Formula	Case	Method	Remark	Infrared intensity (per cell, summed over both in-plane directions) [km/mol]
(101)-oriented alpha-cristobalite SiO$_2$ with 4.9 Q3 Si-OH surface sites per nm²	band of the bend of NH bonded to Hf and N (mixed with the rock of CH3 bonded to N; the higher in wavenumber of 2 such; one mode per cell) at the reacting site after the step O-HfCl3* + Me2NNH2 → O-HfCl2(NHNMe2)* + HCl (earlier: HfCl4 binds at O-H and loses Cl as HCl), lateral cell size 1.6 nm²	GGA-PBEsol	not checked against measurements; the product may have lower forms; rough, from few k-points	6.2